Simulation summary

1. amorphous HfO2 with 6.7×10¹⁴ OH/cm², reaction O-H* + Hf(NMe2)4 → O-Hf(NMe2)3* + HNMe2 (Hf(NMe2)4 = tetrakis(dimethylamido)hafnium) at a full inhibitor layer of phenylphosphonic acid (bound by PhPO3H2 + OH* → PC6H5O3* + H* + H2O; 3.3 per nm²), less one molecule per cell,, 1.19 nm² cell: r2SCAN+rVV10 (remark: one patch of a glass that a learned potential made) reacting H···N separation at the transition state 1.32 Å, reacting Hf···O separation at the transition state 3.33 Å, reacting O···H separation at the transition state 1.18 Å, reacting Hf···N separation at the transition state 2.12 Å